Calculated properties

* cesium potassium palladium chloride Cs3KPd2Cl8 in Fmmm: GGA-PBEsol average volume per atom 34.2 Å³ per atom
* gadolinium iron germanide GdFe2Ge2 in I4/mmm: GGA-PBEsol average volume per atom 15.7 Å³ per atom
* Ge4SSe3 in Pmc21: rev-vdW-DF2 average volume per atom 22.8 Å³ per atom
* Hf3ZrMoWN6 in R3: GGA-PBEsol average volume per atom 11.1 Å³ per atom
* zincblende SiGe: WC average volume per atom 21.4 Å³ per atom
* WSTe in R3m: PBE+D3(BJ) average volume per atom 20.2 Å³ per atom
* magnesium zinc aluminum nitride Mg5ZnAl4N8 in P1: GGA-PBEsol average volume per atom 11.1 Å³ per atom
* intermetallic RuNiCu3 in I4mm: MACE-MPA-0 (machine-learned potential) average volume per atom 12.2 Å³ per atom